DFT results

hydroxyl-covered m-HfO2(-111) with terminal OH at 2.3/nm², bridging OH at 2.3/nm² and H2O at 2.3/nm², surface Hf atom (bonded to 6 O, and to N of the adsorbate; 1.9 Å below the adsorbate-free surface's top heavy atom) beside reacted Hf(NMe2)4 (split into C6H19HfN3 (with H from the slab, on Hf and O) and C2H7N (with H from the slab, with no bond to the surface)), adsorbate coverage of 0.76 per nm² by r²SCAN ΔSCF on r²SCAN+rVV10 geometries (remark: its lab check passed, but had no case like this; other products may be lower; less sure for a transition metal in a compound) → Hf 4f7/2 relative binding energy (substrate line set to zero) -0.07 eV, Hf 4f7/2 XPS shift due to initial-state effects, measured from the substrate's own peak -0.04 eV, core-hole screening contribution to the Hf 4f7/2 BE shift relative to the substrate signal -0.03 eV